Calculated properties

Task: estimate the r2SCAN result for Ge on Se's site in MgZn7Se8 in F-43m (an ordered alloy, on the 16e site with 4 Zn neighbours at a mean 2.47 Å) (remark: this charge state isn't settled).
Answer: Bader charge of the Ge atom (defect charge +2) 0.19 e and Bader charge of the Ge atom (defect charge +1) -0.08 e

Q: What does r2SCAN+rVV10 give for a neutral Ge atom on Ga's site in H-covered GaN(000-1) (H on three top atoms in four, 1.05 nm² cell) (remark: the polar slab has an unscreened field)?
A: The Bader charge of the Ge atom (in the fourth atomic layer) is 2.04 e and the Bader charge of the Ge atom (in the sixth atomic layer) is 2.05 e.